Simulation summary

PBEsol ΔSCF on r²SCAN+rVV10 geometries predicts that an F atom (bonded to Xe) of intact adsorbed XeF2 on hydroxylated (-111) surface of monoclinic HfO2 with 2.3 terminal and 2.3 bridging OH groups per nm² (0.76 nm⁻² coverage) (remark: not checked against measurements; at best metastable, as a reacted form is lower; less sure, as electrons probably drifted into a level that the hole pulls down) has a F 1s binding energy shift relative to F bonded to Xe in gas-phase XeF2 of -1.30 eV.